crystal  system  method  remark  result
amorphous HfO2 surface with 6.7 F atoms per nm²  reaction Ru(tmm)(CO)3 → Ru(tmm)(CO)2* + CO (Ru(tmm)(CO)3 = tricarbonyl(trimethylenemethane)ruthenium) at a full inhibitor layer of aniline (bound by aniline → aniline*; 3.3 per nm²), less one molecule per cell,, 10 Pa gas pressure, 1.19 nm² cell  transition-state theory on ωB97M-V//r²SCAN+rVV10  not checked against measurements; one patch of a glass that a learned potential made; the slab has a lower form; with estimated vibrations  log10(net TOF / s⁻¹) at 150 °C, without competing reactions -13.8; log10(net TOF / s⁻¹) at 250 °C, without competing reactions -11.4; log10(net TOF / s⁻¹) at 350 °C, without competing reactions -9.7
disordered RuO2 layer on Ru(0001), with 3.8 OH per nm² (a model of ruthenium's native oxide)  reaction O-H* + Ru(EtCp)2 → O-Ru(EtCp)* + EtCpH (Ru(EtCp)2 = bis(ethylcyclopentadienyl)ruthenium) at a full inhibitor layer of butylphosphonic acid (bound by BuPO3H2 + OH* → PC4H10O3* + H2O; 3.8 per nm²), less one molecule per cell,, 1.57 nm² cell  optB88-vdW//r²SCAN+rVV10  not checked against measurements; from a constrained structure, not a true saddle; its electronic state is in doubt; one patch of a glass that a learned potential made; the reference layer relaxed to a lower form  ETS relative to the separated reactants 4.12 eV; activation barrier from the adsorbed state 5.37 eV; change in transition-state energy due to the inhibitor (inhibited − uninhibited, most favorable site on each) 4.03 eV
bare TiN(100) surface  MoCl5 adsorbed on a full inhibitor layer of benzoic acid (bound by PhCOOH → C7H5O2* + ½ H2; 5.6 per nm²), slab cell with a surface area of 1.78 nm²  r²SCAN+rVV10  not checked against measurements; the adsorbed precursor is ionized, so this holds only at about one per cell  molecular adsorption energy, E(surface + molecule) − E(surface) − E(molecule) -2.13 eV
bare Mo(110) slab  reaction C8H20NSi* + H2 → SiMe2(nBu)(NMe2) + H* at a full inhibitor layer of butyl(dimethylamino)dimethylsilane (bound by SiMe2(nBu)(NMe2) → SiC8H20N* + ½ H2; 2.0 per nm²), slab cell with a surface area of 1.54 nm²  r²SCAN+rVV10  -  Bader charge of the reacting C atom at the transition state -1.04 e; Bader charge of the reacting N atom at the transition state -1.45 e
model native oxide of Cu: Cu2O(100), bridging OH coverage 5.6 per nm²  reaction O-[C4H12NSi]* + HfCl4 → O-HfCl3* + [C4H12NSi]Cl at a full inhibitor layer of bis(dimethylamino)dimethylsilane (bound by SiMe2(NMe2)2 + H* → SiC4H12N* + C2H7N; 1.4 per nm²), less one molecule per cell,, 10 Pa gas pressure, 1.43 nm² cell  transition-state theory on optB88-vdW//r²SCAN+rVV10  not checked against measurements; with estimated vibrations  log10 of the rate constant from the adsorbed state in s⁻¹ at 250 °C -6.8
(2×1)-O/W(110) with 1/2 ML of O at 3-fold sites  tricarbonyl(trimethylenemethane)ruthenium adsorbed on a full inhibitor layer of aniline (bound by aniline → C6H6N* + ½ H2; 3.5 per nm²), less one molecule per cell,, slab cell with a surface area of 1.70 nm²  r²SCAN+rVV10  -  shortest distance from the molecule's H to the surface's O 2.40 Å; precursor Ru height relative to the top of the undisturbed layer (highest heavy atom) 0.3 Å; Bader charge of the adsorbate -0.02 e
La2O3(0001) (hexagonal, hydroxylated, 10.0 OH/nm²)  MoCl5 adsorbed, slab cell with a surface area of 1.20 nm²  ωB97M-V//r²SCAN+rVV10  not checked against measurements; includes a rearrangement of the surface; the slab has a lower form; the surface has many forms, and lower ones may exist  molecular adsorption energy, E(surface + molecule) − E(surface) − E(molecule) -4.77 eV
bare Cu(111) slab  pentakis(dimethylamido)tantalum adsorbed on a full inhibitor layer of aniline (bound by aniline → C6H6N* + ½ H2; 5.4 per nm²), less one molecule per cell,, slab cell with a surface area of 1.48 nm²  r²SCAN+rVV10  -  closest C···H contact, C of the molecule to H of an inhibitor 2.61 Å; precursor Ta height relative to the top of the undisturbed layer (highest heavy atom) 4.2 Å; Bader charge of the adsorbate 0.01 e